Nb2CP MAX phase, neutral V_C, 32-atom supercell, referenced to the pure elements by DFT-r2SCAN => E_form 1.42 eV
rhombohedral Zn4HgSeTe4 [R3m], (11-20) surface plane, 8.6 Å thick layer by WC => E_vac − E_CBM 3.71 eV